Simulation summary

Calculations on Be-substituted rocksalt ZnO (1 Be_Zn per 16-f.u. cell) (relaxed to zero stress, R3m symmetry, referred to the pseudocubic cell with a ≤ b ≤ c) with LDA (remark: not checked against measurements; includes local shifts around the defects) yield a mean polar displacement of Zn along a of 0.036 Å, a mean polar displacement of Zn along b of 0.036 Å, a mean polar displacement of Zn along c of 0.036 Å and an ionic polarization from formal charges of 17.4 μC/cm².